- Zr6AgIn in Pm-3, cubic: DFT (LDA) density of states within about 0.4 eV of the Fermi energy 1.015 states/eV per atom
- Al8C3N4 in R-3m, rhombohedral: DFT-r2SCAN density of states within about 0.4 eV of the Fermi energy 0.083 states/eV per atom
- NiTa2S6, sheet: AM05 (remark: doubtful) density of states within about 0.4 eV of the Fermi energy 0.179 states/eV per atom
- Be12Au in I4/mmm, Pd substituting for Au, 1 in 4: DFT-r2SCAN density of states within about 0.4 eV of the Fermi energy 0.206 states/eV per atom
- Ti2Si2MoC5 in R3m, rhombohedral: HSE12 density of states within about 0.4 eV of the Fermi energy 0.223 states/eV per atom
- ordered Pd2ZnSn0.5Ge0.5 in P4/mmm, tetragonal, point defect Ni_Zn (8-fold site), 1 in 8: SOGGA density of states within about 0.4 eV of the Fermi energy 0.437 states/eV per atom
- La2ZnN2 in I4/mmm, tetragonal, point defect Ga_Zn, 1 in 5: DFT (LDA) density of states within about 0.4 eV of the Fermi energy 0.245 states/eV per atom
- La3BiO in R-3m, W substituting for Bi, 1 in 7: DFT-HSE06 density of states within about 0.4 eV of the Fermi energy 0.715 states/eV per atom
- Sc2SiS in Cmcm, orthorhombic: DFT-r2SCAN density of states within about 0.4 eV of the Fermi energy 0.483 states/eV per atom
- Rb2WF4Cl2 in C2/m, I substituting for Cl, 1 in 8: DFT-r2SCAN density of states within about 0.4 eV of the Fermi energy 0.623 states/eV per atom
- Ta2W2Ru in I4/mmm, tetragonal: vdW-DF3-opt2 density of states within about 0.4 eV of the Fermi energy 0.740 states/eV per atom
- fluorite-type NiSi2, point defect Ir_Si, 1 in 16: DFT (LDA) density of states within about 0.4 eV of the Fermi energy 0.331 states/eV per atom
- Sn2SSeTe2 in C2/m: DFT (LDA) density of states within about 0.4 eV of the Fermi energy 0.322 states/eV per atom
- Hf5Ge3 in P63/mcm, hexagonal, point defect Sc_Hf (8-fold site), 1 in 20: DFT-HSE06 density of states within about 0.4 eV of the Fermi energy 0.368 states/eV per atom
- CrV2S4 in P-1, triclinic: DFT-HSE06 density of states within about 0.4 eV of the Fermi energy 0.096 states/eV per atom, largest local magnetic moment (spin contribution) 2.780 Bohr magnetons
- ordered Hf0.25Zr0.75As0.125P0.875 in P4/mmm, tetragonal, far pair: r2SCAN+rVV10 density of states within about 0.4 eV of the Fermi energy 0.426 states/eV per atom, defect–defect interaction energy (negative if attractive) 0.066 eV
- Cr5Te6Se2 in C2/m, monoclinic: DFT-PBEsol density of states within about 0.4 eV of the Fermi energy 0.432 states/eV per atom, degree of spin polarisation around EF 67.04 %, largest local magnetic moment (spin contribution) 2.936 Bohr magnetons
- La7Ir3 in P63mc, hexagonal, point defect H_i^{0}, 40-atom cell: DFT-PBEsol density of states within about 0.4 eV of the Fermi energy 1.000 states/eV per atom
- Pd3Ni5 in R-3m, Mn substituting for Ni (next to 12 Ni), 20% Mn: DFT (LDA) density of states within about 0.4 eV of the Fermi energy 1.682 states/eV per atom, degree of spin polarisation around EF -22.84 %, total magnetic moment per cell 3.979 Bohr magnetons, largest local magnetic moment (spin contribution) 1.412 Bohr magnetons
- Sr8Sb5S in I-4, tetragonal: BLYP density of states within about 0.4 eV of the Fermi energy 0.545 states/eV per atom
- TiV2Mn in Immm, orthorhombic: DFT-HSE06 density of states within about 0.4 eV of the Fermi energy 0.665 states/eV per atom
- Mg2La3Au3Sn in Amm2, orthorhombic: BEEF-vdW density of states within about 0.4 eV of the Fermi energy 0.684 states/eV per atom
- ordered Sn0.5Si0.5SSe in P-1, triclinic: rev-vdW-DF2 density of states within about 0.4 eV of the Fermi energy 0.147 states/eV per atom
- Pd2InS3 in P-3m1, trigonal, point defect Pb_In, 1 in 6: r2SCAN+rVV10 density of states within about 0.4 eV of the Fermi energy 0.440 states/eV per atom
- LaGe in Pnma, orthorhombic, point defect Ga_Ge, 6.25% Ga: r2SCAN+SOC density of states within about 0.4 eV of the Fermi energy 0.741 states/eV per atom
- SrAgCu in I-4m2, tetragonal, point defect Pt_Cu, 1 in 10: DFT-PBEsol density of states within about 0.4 eV of the Fermi energy 0.390 states/eV per atom
- Ti4ZnN2 in Cmcm, orthorhombic, point defect V_Zn^{0}, 42-atom cell: SCAN+rVV10 density of states within about 0.4 eV of the Fermi energy 0.459 states/eV per atom
- Sc2CoAl8 in P4/mmm, tetragonal, point defect C_i^{0}, 33-atom cell: DFT-PBEsol density of states within about 0.4 eV of the Fermi energy 0.318 states/eV per atom
- ScZrNi2 in Fm-3m, cubic, point defect Zr_Ni^{0}, 32-atom cell: DFT-r2SCAN density of states within about 0.4 eV of the Fermi energy 0.923 states/eV per atom
- La5Pb3S in P63/mcm, hexagonal, point defect Ga_Pb, 1 in 12: HSEsol density of states within about 0.4 eV of the Fermi energy 0.490 states/eV per atom
- AgZn5Ga4 in R-3m, rhombohedral, point defect N_i^{0}, 40-atom cell: BEEF-vdW density of states within about 0.4 eV of the Fermi energy 0.295 states/eV per atom
- BaRhPtIn2 in P4/nmm, tetragonal, point defect V_Ba^{0}, 30-atom cell: DFT-PBEsol density of states within about 0.4 eV of the Fermi energy 0.485 states/eV per atom